Calculated properties

Sr2BiTaO6 [P4/mmm] by r²SCAN => volume 15.3 Å³/atom
NaCsGeCl6 [F-43m], +0.8% biaxial strain in the (110) plane by GGA-PBEsol => calculated band gap 1.46 eV
MgSnBi2 [No. 160] by r²SCAN+D3(BJ) (remark: doubtful: it includes the strain energy of another functional's geometry) => formation energy -0.01 eV/atom
β-Ge3N4 [P63/m], +1.5% biaxial strain in the (0001) plane, other dimensions held by GLLB-SC => calculated band gap 2.90 eV